Formula	Symmetry	Case	Method	Remark	Result
amorphous mixed oxide of indium, gallium and zinc in the atomic proportions 3:1:1	-	In atom (bonded to 5 O at 2.09 to 2.16 Å), defect-free, quenched sample 8	LAK on r²SCAN geometries	such values missed their lab check, which had only other elements; a learned potential made the glass	¹¹⁵In nuclear quadrupole coupling constant (C_Q) 232 MHz
amorphous SiO2 terminated with 2.1 OSiMe3 and 2.1 OH per nm²	-	C atom (in C5H10O2; bonded to 2 O and C, and to C of the surface) of reacted tBuCOOH (turned into C6H13O2 (with CH3 from the slab, on Si)), coverage 0.69 per nm²	HSE06 ΔSCF on r²SCAN+rVV10 geometries	its lab check passed, but had no case like this; one small patch, and a learned potential made the glass; the surface is metastable, as it has a lower form; other products may be lower	C 1s binding energy (referenced to the vacuum level of the adsorbate-free surface, calibrated to one measured line) 292.45 eV
transition state 2 of the Si(OH)3-OSi(OSiH3)3 + OH⁻ reaction in aqueous solution (Si–O scission, cluster model of SiO2)	-	3 further explicit waters, etchant at 1 mol/L, associative path; at this point: Si-O breaks	ωB97M-V/SMD//B3LYP-D4	-	Si-O Wiberg bond order (bond to the leaving group) 0.24; IAO-derived charge of the silicon center 1.89 e; charge of the departing O atom in the intrinsic atomic orbital basis -1.04 e
surface-hydroxylated m-HfO2(001) (7.6 OH_br/nm²)	-	surface Hf atom (bonded to 6 O, and to N of the adsorbate; 1.1 Å below the adsorbate-free surface's top heavy atom) beside intact adsorbed N2H4, coverage 0.95 per nm²	PBEsol ΔSCF on r²SCAN+rVV10 geometries	its lab check passed, but had no case like this; its calibration, in a metal, may not carry over; less sure for a transition metal in a compound	Hf 4f7/2 binding energy (referenced to the vacuum level of the adsorbate-free surface, calibrated to one measured line) 20.99 eV
Br-adsorbed Rh(111) (θ = 16.1 Br/nm², initially adsorbate-free surface)	-	removal of one surface atom as RhBr2(g), 0.75 nm² cell	rev-vdW-DF2//r²SCAN+rVV10	not checked against measurements; a rebuilt layer, which a real surface needn't reach; an upper bound; r2SCAN+rVV10's magnetism here may be an artefact	ΔE_rem (minimum over sites found, any ligands supplied by the surface) 3.35 eV
rutile TiO2 supercell (16 formula units) with 1 Zn and 2 Sb substituting for Ti atoms	-	lowest arrangement found, stress-free, space group P1	r²SCAN+rVV10	not checked against measurements; the rutile cell can't hold a distortion that may lower it; its symmetry isn't settled	average bond length at the Ti sites 1.954 angstrom; shortest bond distance involving titanium 1.850 angstrom; effective coordination number (ECoN) of Ti 5.9; maximum titanium offset with respect to its site in the ideal structure 0.11 angstrom; average bond length at the Sb sites 1.972 angstrom; shortest bond distance involving antimony 1.939 angstrom
hydroxylated α-Al2O3(0001), with 15.3 bridging OH per nm²	-	reaction O-H* + SiMe4 → O-SiMe3* + CH4 (first ligand exchange), 1.37 nm² cell	r²SCAN+rVV10	-	zero-point energy correction to the activation barrier from the adsorbed state -0.03 eV; zero-point vibrational energy (ZPVE) correction to the transition state energy with respect to the isolated reactants -0.03 eV; zero-point correction to the adsorption energy of the unreacted molecule 0.00 eV; ZPE correction to the reaction energy from separated reactants to separated products -0.10 eV
Ge	-	C–Bi defect pair (CGe–BiGe), at the measured lattice, charge 0, spin 1/2, about C3v symmetry, nucleus: Ge with 4 Ge at 2.45 to 2.46 Å, 5.88 Å from the atom with the most spin, mean of 3 alike	DD-PBE0 on HSE06 geometries	the isotropic part lacks core polarization	⁷³Ge Fermi contact hyperfine interaction -9.46 MHz; ⁷³Ge anisotropic hf coupling A_aniso (A∥ = A_iso + 2A_aniso) -0.35 MHz
gaseous BMe2(dmp)	-	name: (3-dimethylaminopropyl)dimethylborane	r²SCAN-D4//ωB97X-D3(BJ)	not checked against measurements	vertical ionization energy 8.67 eV; adiabatic ionization energy 7.54 eV
GaN	-	F–vacancy defect pair (F_{i}–V_{Ga}), net spin 1 μB at charge -1 and 0 μB at charge -2	r²SCAN + one-dimensional multiphonon theory with HSE06 coupling	the spin is unsure; from an extrapolated curve; other routes probably dominate; such values missed their lab check badly, and real capture can be far faster	σp(T = 300 K) for direct multiphonon capture of a hole at a defect of charge -2 6e-21 cm²
interstitial B at the coincidence interface of tetragonal MoSi2(110) with N-terminated wurtzite AlN(000-1)	-	most stable site, one solute atom per 0.71 nm², matched at 4:9 surface cells, rotated by 0.1°, AlN strained by -2.8% and -3.1%	r2SCAN	an idealized interface, with no sites tried inside the AlN	d_min(B-Si) at the B solute 2.06 angstrom; d_min(B-Mo) at the B solute 2.61 angstrom; Bader charge on the B solute atom -1.95 e; Voronoi cell volume of the B solute 12.3 Å³
monoclinic ZrO2	-	V_Zr, charge -4	HSE06	a lower structure may have been missed; this charge state may not be the stable one	distance from the vacancy to the nearest O atom 2.16 angstrom; distance of the 2nd closest O atom from the vacancy site 2.20 angstrom; radial distance r from the vacancy to its 3rd to 4th nearest oxygen atoms 2.36 angstrom; vacancy–O distance (5th–6th nearest O atoms) 2.44 angstrom
non-crystalline In-Ga oxide of metal composition In:Ga = 1:1	-	Ga atom (bonded to 4 O; 3.57 Å from the defect) at an O vacancy (charge 0; the missing O was bonded to 1 In and 2 Ga; nearest metals Ga at 1.5 Å, In at 1.6 Å, Ga at 2.6 Å, Ga at 3.3 Å and In at 3.4 Å)	HSE06 on r²SCAN geometries	such values missed their lab check; a learned potential made the glass	⁷¹Ga quadrupolar coupling constant C_Q -21.1 MHz
adsorbate-free Al (111) facet	-	O atom (in CO; bonded to C) of the adsorbed product of the step Ni(CO)4 → Ni(CO)3* + CO*, coverage 0.91 per nm²	r²SCAN ΔSCF on r²SCAN+rVV10 geometries	its lab check passed, but had no case like this; the product may have lower forms	O 1s binding energy (referenced to the Fermi level, calibrated to one measured line) 532.54 eV
cleavage of the Si-H bond of SiH(CH3)2-H (a cluster model of hydrogen-rich SiC or SiCO) by OH⁻ in aqueous solution	-	3 further explicit waters, etchant at 1 mol/L, associative path	DLPNO-CCSD(T)/CBS//B3LYP-D4 plus ωB97M-V/SMD solvation	this method missed its lab check	ΔG‡(25 °C, largest rise from reactants or any earlier minimum) 83.6 kJ/mol; log₁₀(k_TST/s⁻¹) per bond (25 °C, [etchant] = 1 M) -1.8
non-crystalline Ga2O3	-	O atom (bonded to 3 Ga; 2.70 Å from the defect) at an O vacancy holding one H (charge +1; as H on metal; the missing O was bonded to 3 Ga; nearest metals Ga at 1.9 Å, Ga at 2.0 Å, Ga at 2.4 Å, Ga at 2.8 Å and Ga at 3.6 Å)	HSE06 on r²SCAN geometries	such values missed their lab check; a learned potential made the glass	NQCC C_Q for ¹⁷O 6.09 MHz
h-BN	P63/mmc	B on N's site next to B on N's site, at the measured lattice, charge -1, spin 1/2, about Cs symmetry, nucleus: B with 2 N at 1.47 to 1.51 Å and 1 B at 1.69 Å, 1.69 Å from the atom with the most spin, mean of 2 alike	HSE06	in a test radical the isotropic part was over 25% off the all-electron value	¹¹B Fermi contact term A_iso 27.0 MHz; dipolar hyperfine coupling T of ¹¹B (A∥ = a_iso + 2T) 8.56 MHz
gas-phase dissociative ionization e⁻ + VH(OEt)3 → V(OEt)3 + H⁺ + 2 e⁻	-	-	PBE0-D3(BJ)//ωB97X-D3(BJ)	not checked against measurements	thermodynamic energy threshold E_thr at 0 K 15.71 eV
AlN	-	Ca–Ca defect pair (CaAl–CaAl), charge +1, spin 3/2, about C1 symmetry, nucleus: Ca with 5 N at 2.17 to 2.89 Å, part of the defect, 2.22 Å from the atom with the most spin	HSE06	the ground state is unsure	⁴³Ca quadrupolar coupling constant CQ -3.18 MHz; electric field gradient asymmetry parameter 0.84; spin density integrated over the atom's Voronoi cell 0.084 electrons; PAW-sphere s spin population of the atom 0.011 electrons; spin-up minus spin-down p occupation in the atom's PAW sphere 0.020 electrons; d-projected spin magnetization within the atom's PAW sphere 0.059 electrons
the reactant complex of the gas-phase protolysis MoF5 + CH3CH(CH3)OH → Mo(CH3CH(CH3)O)F4 + HF	-	doublet	ωB97X-D3(BJ)	-	entropy change from the isolated reactants at 298 K and 1 bar -176.5 J/(mol K); net Hirshfeld charge on the first reactant moiety -0.27 e; α minus β electron population on the first reactant's atoms 0.98
Cl⁺ fragment ion production via e⁻ + LaCl2(NiPr2) → LaCl(NiPr2) + Cl⁺ + 2e⁻ in the gas phase	-	-	ωB97M-V//ωB97X-D3(BJ)	not checked against measurements	thermodynamic energy threshold E_thr at 0 K 18.45 eV
α-MoO3	Pnma, #62	Mo-site Au (AuMo)	DD-RSH-CAM	-	nearest-neighbour Au–O distance, charge state +1 1.87 angstrom; magnitude of the Au displacement from its lattice site for defect charge +1 0.58 angstrom; nearest-neighbour Au–O distance, charge state 0 1.92 angstrom; magnitude of the Au displacement from its lattice site for defect charge 0 0.49 angstrom; nearest-neighbour Au–O distance, charge state -3 1.91 angstrom; magnitude of the Au displacement from its lattice site for defect charge -3 0.15 angstrom
SiO2 on Si(110)	-	Si atom (bonded to 1 H at 1.70 Å and 4 Si at 2.34 to 2.52 Å; bonded to the added H; 7.0 Å into the Si from the interface) at interstitial H (charge -1; 8.4 Å into the Si from the interface) in a stack	r²SCAN ΔSCF on HSE06 geometries	atoms' shifts narrowly missed their lab check; one small model of the interface; the frozen core made Si's shifts 12% too large in test molecules	ΔEB(Si 2p) referenced to the mean EB inside the Si without the defect -0.46 eV
formation of AlH(CH3)* and CH3* from AlH(CH3)2* on the Al-terminated (110) face of Al3Ti precoated with aluminum at 17.1 at./nm²	-	1.4 nm² cell	RPBE//rev-vdW-DF2	the barrier may be too high, as the path starts above the reactants' lowest state; the clean surface's value is doubtful	transition-state energy relative to that on the clean surface, both referenced to the gas phase 0.62 eV
As vacancy close to the In0.5Ga0.5As(110)/Al2O3 interface	-	5.0 Å into the In0.5Ga0.5As from interface 1, the upper (110) face of In0.5Ga0.5As against Al2O3, at a site bonded to 2 Ga + 2 In, Fermi level at the VBM of In0.5Ga0.5As, against grey As	r2SCAN	one site in one model; not checked against measurements	formation energy of the defect with charge q = 0 2.91 eV
antiferroelectric ZrPbO3	-	Er-on-Pb substitution, Wyckoff position 4h, coordinated by 8 O at 2.73 Å on average	HSE06	this method missed its lab check	lowest value of q among the stable charge states -1 e
the reaction Hf(cyclo[CCHCHCHCH])(NH)Cl* → Hf(NH)Cl* + cyclo[CCHCHCHCH]* on Hf/N-terminated HfN(100)	-	-	optB88-vdW//rev-vdW-DF2	this method puts whole depositions too far uphill	reaction energy with each species adsorbed separately 1.05 eV
amorphous HfOF2	-	reaction HfI2* + F* + SiI4(g) → HfI3* + SiFI3(g) at a top Hf atom (originally bonded to 6 F), 1.39 nm² cell	r²SCAN+rVV10	not checked against measurements; a state may be metastable; one site of one small amorphous model	ligand uptake energy (negative = exothermic) 0.02 eV
Mg_2 adsorbed on pristine rutile TiO2(110)	-	lowest form found, unreacted with the surface	r²SCAN+rVV10	this method missed its lab check; depends on the slab's thickness	−E_form per atom of the adsorbed cluster, relative to isolated adatoms (positive = stable) 0.07 eV; binding energy of one atom to the rest of the adsorbed cluster, relative to an isolated adatom (positive if bound) 0.15 eV; energy per atom relative to the bulk metal -0.73 eV; binding energy per atom relative to free atoms (positive = bound) 2.54 eV
substitutional Ga on the As site near the interface of HfO2 on GaAs(110)	-	5.2 Å into the GaAs from interface 1, the upper (110) face of GaAs against HfO2, at a site bonded to 4 Ga, Fermi level at the VBM of GaAs, against α-Ga and grey As	HSE06	one site in one model; a hybrid's energy for a metal is a doubtful reference; not checked against measurements	formation energy of the defect with charge q = +1 2.56 eV; formation energy of the defect with charge q = 0 2.60 eV; formation energy of the defect with charge q = -1 3.06 eV; formation energy of the defect with charge q = -2 3.70 eV
zinc-blende InP	F-43m	N on P's site next to a vacancy of P, charge -1, C1 symmetry, atom: the defect's N, with 4 In as neighbours	r2SCAN	-	Einstein frequency along the stiffest axis (all other atoms fixed) 446 cm^-1; ν̃_E (intermediate-stiffness axis, all other atoms fixed) 432 cm^-1; lowest vibrational wavenumber from the single-atom partial Hessian (all other atoms frozen) 384 cm^-1
gas-phase dissociative electron attachment e⁻ + NbF5(OMe2) → NbF4(OMe2) + F⁻	-	-	ωB97M-V//ωB97X-D3(BJ)	not checked against measurements	thermodynamic energy threshold E_thr at 0 K 2.00 eV